With r2SCAN meta-GGA, we obtain for FePd7 (space group Fm-3m, No. 225) a Debye temperature from elastic wave velocities of 323.1 K.